Relaxed structures from a DFT study of the gas-phase protolysis Ga(C2H5)(NH2)2 + NH3 → Ga(NH2)3 + C2H6

They can include metastable forms and fragments. Learned potentials proposed many of the starting structures.

The reactants' complex (2 C, 1 Ga, 12 H and 3 N atoms, singlet), relaxed in ωB97X-D3(BJ):
18
pbc="F F F"
Ga 0.625 -0.186 0.306
C -1.061 -1.172 -0.014
H -0.834 -2.247 -0.118
H -1.705 -1.091 0.88
C -1.813 -0.676 -1.256
H -1.202 -0.784 -2.168
H -2.756 -1.222 -1.432
H -2.073 0.394 -1.18
N 1.55 -0.306 1.942
H 2.557 -0.38 1.879
H 1.236 -1.026 2.58
N 1.716 0.305 -1.152
H 1.473 -0.102 -2.046
H 2.712 0.177 -1.025
N -0.075 1.834 0.655
H 0.392 2.374 -0.068
H -1.066 2.044 0.655
H 0.324 2.064 1.561
